DFT results

crystal; symmetry; system; functional; remark; result
MgSnP2; I-42d; -; the study of doping limits (r²SCAN+rVV10, against HSE06's band edges); -; "p-type doping limit above the valence-band top 0.65 eV; n-type doping limit below the conduction-band bottom 0.24 eV"
Al2SiTe; I-42d; elements: Al and Te; DFT-r2SCAN; -; energy of the cheapest swap of Al and Te 3.38 eV
AlCs24O24Pr7; Cm; -; DFT-PBEsol; -; volume 27.0 Å³ per atom
PtSbTi6 (2 1 0); Pm-3; -; DFT-PBEsol; -; surface energy 2.10 J/m²
Hf5N2; C2/c; -; DFT (LDA); -; net magnetic moment 0.00 μB per atom
wurtzite GaN; P63mc; -; an optimally tuned hybrid (PBE-based); -; "tuned share of exact exchange at short range 22.0 %; spread of the Wannier function that it's tuned on 1.88 Å²"
AlMg2Pt; P6_3/mmc; -; r²SCAN+rVV10; -; "density 6.39 g/cm³; energy above competing phases -67 meV/atom; cohesive energy 4.10 eV/atom; states at Fermi level 0.27 per eV per atom"
CuInTi; Cmcm; -; DFT-r2SCAN; the magnetic order is undecided; net magnetic moment 0.00 μB per atom